| Crystal | Space group | Theory | Remark | Result |
|---|---|---|---|---|
| AgBS<sub>2</sub> | No. 122 | r²SCAN | doubtful | hole conductivity effective mass (directional harmonic mean) 0.817 m_0 |
| Cu2GaBS4 | I-4 | r²SCAN+SOC | - | hole conductivity effective mass (directional harmonic mean) 0.902 m_0 |
| CuAgGa2S2Se2 | P1 | DFT-LDA | - | hole conductivity effective mass (directional harmonic mean) 0.191 m_0 |
| CsRbIn2I4 | C2 | DFT-LDA | - | hole conductivity effective mass (directional harmonic mean) 0.451 m_0; maximum phonon frequency at Γ (simulation cell) 108.7 cm^-1 |
| La3YSe6 | P3m1 | r²SCAN | - | hole conductivity effective mass (directional harmonic mean) 0.409 m_0 |
| NaBaAgSnTe<sub>3</sub>S | No. 1 | GGA-PBEsol | - | hole conductivity effective mass (directional harmonic mean) 0.777 m_0; isotropic shear modulus μ (Hill approximation) 11.22 GPa; Young's modulus (Voigt–Reuss–Hill average) 29.24 GPa; maximum phonon frequency at Γ (simulation cell) 312.7 cm^-1; isotropic Poisson ratio (VRH) 0.303; longitudinal sound velocity v<sub>l</sub> (polycrystalline) 2.730 km/s |
| YSeF | No. 129 | GGA-PBEsol | doubtful | hole conductivity effective mass (directional harmonic mean) 0.495 m_0 |
| LiAuP<sub>2</sub> | No. 12 | r²SCAN | - | hole conductivity effective mass (directional harmonic mean) 0.292 m_0 |
| Na<sub>2</sub>HgTe | No. 225 | DFT-LDA | - | hole conductivity effective mass (directional harmonic mean) 0.184 m_0 |
| ordered Cs<sub>0.5</sub>Rb<sub>0.5</sub>S | No. 26 | r²SCAN | - | hole conductivity effective mass (directional harmonic mean) 1.081 m_0 |
| Te<sub>4</sub>As<sub>3</sub>PI<sub>4</sub> | No. 156 | r²SCAN+D3(BJ) | - | hole conductivity effective mass (directional harmonic mean) 0.497 m_0; maximum phonon frequency at Γ (simulation cell) 258.1 cm^-1; TeAsI–TePI mixing energy (P3m1 endmembers as reference) -0.737 meV per atom |
| ordered Cd<sub>0.5</sub>Zn<sub>0.5</sub>AlInO<sub>4</sub> | No. 8 | optPBE-vdW | doubtful | hole conductivity effective mass (directional harmonic mean) 1.438 m_0 |
| SbInS<sub>3</sub> | No. 161 | GGA-PBEsol | - | hole conductivity effective mass (directional harmonic mean) 0.823 m_0; C11 65.35 GPa; C12 49.90 GPa; C13 27.43 GPa; C33 56.97 GPa |
| Mg<sub>3</sub>Al<sub>2</sub>O<sub>6</sub> | No. 160 | r²SCAN+D3(BJ)-ATM | - | hole conductivity effective mass (directional harmonic mean) 2.953 m_0 |
| CaBiSbF<sub>8</sub> | No. 8 | rVV10 | - | hole conductivity effective mass (directional harmonic mean) 1.805 m_0; isotropic shear modulus μ (Hill approximation) 17.29 GPa; Young's modulus (Voigt–Reuss–Hill average) 46.13 GPa; isotropic Poisson ratio (VRH) 0.334; longitudinal sound velocity v<sub>l</sub> (polycrystalline) 3.699 km/s |
| ordered BeSn<sub>0.5</sub>Ge<sub>0.5</sub>P<sub>2</sub> | No. 82 | r²SCAN | - | hole conductivity effective mass (directional harmonic mean) 0.253 m_0 |
| YIn2ScN4 | Pm | MGGAC | - | hole conductivity effective mass (directional harmonic mean) 1.609 m_0 |
| SrMgOTe | No. 186 | r²SCAN+D3(BJ)-ATM | - | hole conductivity effective mass (directional harmonic mean) 0.499 m_0 |
| ordered BaYAgSe<sub>0.5</sub>S<sub>2.5</sub> | No. 8 | r²SCAN | doubtful | hole conductivity effective mass (directional harmonic mean) 0.581 m_0 |
| Ga5As4P | Imm2 | GGA-PBEsol | - | hole conductivity effective mass (directional harmonic mean) 0.109 m_0; isotropic shear modulus μ (Hill approximation) 45.09 GPa; Young's modulus (Voigt–Reuss–Hill average) 111.9 GPa; isotropic Poisson ratio (VRH) 0.241; Vickers hardness (empirical model) 6.808 GPa |
| Rb<sub>2</sub>ThAu<sub>2</sub>Se<sub>4</sub> | No. 12 | GGA-PBEsol | doubtful: this method may have relaxed the cell to another structure than the given one | hole conductivity effective mass (directional harmonic mean) 0.353 m_0 |
| Rb<sub>2</sub>TlSbO<sub>4</sub> | No. 44 | DFT-LDA | - | hole conductivity effective mass (directional harmonic mean) 0.983 m_0 |
| Ba2AuO2Cl | R-3m | GGA-PBEsol | doubtful | hole conductivity effective mass (directional harmonic mean) 3.913 m_0 |
| Li4CuAsBrCl | Imm2 | optPBE-vdW | - | hole conductivity effective mass (directional harmonic mean) 1.043 m_0 |